Calculated properties

| crystal | symmetry | functional | bulk modulus B [GPa] |
|---|---|---|---|
| Na9Fe4Mo5O24(PO4) | R3m | r2SCAN+U | 68 |